First-principles data

Formula & Symmetry & Method & Formation energy per atom [eV/atom] \\
\hline
ScVCrGa & No. 216 & DFT-r2SCAN & -0.19 \\
Cs₃KO & No. 194 & DFT-PBEsol & -0.67 \\
ScAu₂Sn & No. 225 & DFT-r2SCAN & -0.57 \\
MgZr & Pm-3m & DFT-r2SCAN & 0.08 \\
GdAlNb2O6 & C2 & DFT-r2SCAN & -3.08 \\
Ru₂ZnIn₄Sn & No. 84 & DFT-HSE06 & -0.27 \\
LiMgCuGa & No. 216 & DFT-r2SCAN & -0.10 \\
KTi2SbO6 & Pmm2 & DFT-r2SCAN & -2.67 \\